r2SCAN-D4//ωB97X-D3(BJ) gives the gas-phase reaction e + SnClBr → SnBr + Cl⁺ + 2e (remark: not checked against measurements) a thermodynamic threshold (T = 0 K) of 16.96 eV.

DD-PBE0 gives STHs (O-O peroxide defect, q = +2) in a-In-Ga-O (In/Ga = 3/1) (on atoms within a few Å of an O site at the top of the valence band, originally bonded to Ga at 1.81 Å, In at 2.08 Å, In at 2.09 Å) (remark: a learned potential made the glass; not checked against measurements, and a related check on crystals missed; one site in one model) a transition level (2+/0) below Ec of 1.61 eV and a transition level (2+/0) above Ev of 1.39 eV.

HSE06 on r2SCAN geometries gives an In atom (bonded to 5 O; 3.88 Å from the defect) at an O vacancy holding two H (charge +2; as one H on metal and a hydroxyl; the missing O was bonded to 3 In; nearest metals In at 1.8 Å, In at 2.3 Å, In at 2.3 Å, In at 3.2 Å and In at 3.6 Å) in amorphous In-Ga-Zn-O (In:Ga:Zn = 10:1:1) (remark: such values missed their lab check, which had only other elements; a learned potential made the glass) a ¹¹⁵In quadrupolar coupling constant C_Q of 181 MHz.

CCSD(T)//ωB97X-D3(BJ) predicts that gaseous acac (name: the neutral radical of the acetylacetonato ligand) (remark: not checked against measurements) has an ionization energy without geometry relaxation of 9.90 eV, an IP_ad (cation rearranges during geometry optimization) of 8.37 eV, a vertical electron affinity of 2.48 eV and a vertical detachment energy (VDE) of the anion of 2.98 eV.

PBE0-D3(BJ)//ωB97X-D3(BJ) predicts that dissociative ionization of gaseous InH3(AsH3) by electron impact to give InH3 + AsH3⁺ + 2 e⁻ (remark: not checked against measurements) has a thermodynamic threshold (T = 0 K) of 10.04 eV.

rev-vdW-DF2//r2SCAN+rVV10 predicts that NMe3 adsorbed on bare monoclinic WO3(001) (coverage 0.92 per nm², intact) has an energy of adsorption, negative when adsorption is favorable of -0.90 eV.

PBE0-D3(BJ) predicts that the gas-phase reaction CFCOH → CFCO + H has a reaction enthalpy at 298 K of 257.9 kJ/mol and an entropy change of the reaction at 298 K and 1 bar of 115 J/(mol K).

PBE0-D3(BJ)/SMD//B3LYP-D4 with no outer waters predicts that the aqueous conversion of [BiF4(H2O)]⁻ (distorted square pyramidal, singlet) to [BiF4]⁻ (seesaw, singlet) (balanced by liquid water) (remark: not checked against measurements) has a Gibbs energy change under standard-state conditions at 25 °C of -7.0 kJ/mol.

transition-state theory on r2SCAN+rVV10 predicts that H2 adsorbed on amorphous Si3N4 with 4.3 NH2 and 4.3 NH per nm², carrying the product of N-H* + Ru(C6H6)(chd) → N-Ru(C6H6)(chd·H)* (1.16 nm² cell) (remark: not checked against measurements; one patch of a glass that a learned potential made; the precursor's own reaction is doubtful; the slab has a lower form) has an Arrhenius activation energy for molecular desorption (250 °C) of 0.03 eV, a base-10 logarithm of the Arrhenius A factor for non-dissociative desorption in s⁻¹ at 250 °C of 13.0, a log10 of the rate constant for non-dissociative desorption in s⁻¹ at 150 °C of 12.7, a log10 of the rate constant for non-dissociative desorption in s⁻¹ at 250 °C of 12.7, a log10 of the rate constant for non-dissociative desorption in s⁻¹ at 350 °C of 12.8 and a log10 of the rate constant for non-dissociative desorption in s⁻¹ at 450 °C of 12.8.

r²SCAN predicts that a Ga atom (bonded to 4 O at 1.84 to 1.87 Å) in amorphous gallium zinc oxide with an atomic Ga:Zn ratio of 2:1 (defect-free, quenched sample 1) (remark: such values missed their lab check; a learned potential made the glass) has a ⁷¹Ga QCC (C_Q) of 19.6 MHz and a ηQ of 0.88.

HSE06 + transition-state theory with a kT/h prefactor predicts that missing O atom near the interface of amorphous HfO2 with amorphous InGaZnO4 (1.0 Å into the amorphous InGaZnO4 from interface 1, total charge +1, reaction: H in the O vacancy → the vacancy + H on a nearby anion) (remark: one path at one site in one model; may include a change elsewhere in the stack; not checked against measurements) has a base-10 logarithm of the zero-point-corrected forward rate in s⁻¹ at 125 °C of 5.8 and a base-10 logarithm of the zero-point-corrected forward rate in s⁻¹ at 400 °C of 8.9.

RPBE//rev-vdW-DF2 predicts that SiH3F on the (321) surface of molybdenum (remark: the same calculation in rev-vdW-DF2 missed its lab check; some starts fell apart, so it may be short-lived) has an Ead (negative = bound) of -1.73 eV and a formation energy relative to HF(g), SiH4(g) and H2(g) of -2.71 eV.

r²SCAN predicts that an In atom (bonded to 5 O; 3.59 Å from the defect) at interstitial H (charge -1; as H on metal; nearest metals In at 1.9 Å, In at 2.1 Å, In at 3.6 Å, In at 3.7 Å and In at 3.8 Å) in amorphous indium zinc oxide with an atomic In:Zn ratio of 2:1 (remark: not checked against measurements; a learned potential made the glass; usually not the lowest form at this charge; without the cell's charged background, about 0.2 eV higher per unit of positive charge; with the core hole its sign may differ) has an In 1s binding energy shift in the initial-state approximation, relative to the In mean in the pristine film of 0.35 eV and an initial-state contribution to the In 1s binding energy shift, referenced to the same atom with no defect present of 0.08 eV.

CCSD(T)//ωB97X-D3(BJ) predicts that the polar dissociation of an isolated AlCl2(NCO) molecule to AlCl2⁺ and NCO⁻ by electron impact (remark: not checked against measurements) has a thermodynamic threshold (T = 0 K) of 9.46 eV.

RPBE predicts that an C guest atom in an interstitial hole of the asymmetric 86° (8 -9 1 5)/(4 -3 -1 -15) grain boundary of A3 (hcp) Ru (site ranked 1 of 84 from the most stable by a learned potential, 0.97 solute atoms per nm²) (remark: not checked against measurements) has an energy of segregation from the most favorable bulk Ru site (negative for exothermic segregation) of -1.43 eV.

r²SCAN gives an In atom (neighbours O at 2.07, 2.07, 2.13, 2.36 and 2.38 Å; nearest metal Ga at 2.96 Å) in amorphous InGaZnO4 cooled from the melt at 270 K/ps (defect-free, quenched sample 7) (remark: not checked against measurements; a learned potential made the glass) an In 1s binding energy shift in the initial-state approximation, relative to the In mean in the pristine film of 0.36 eV.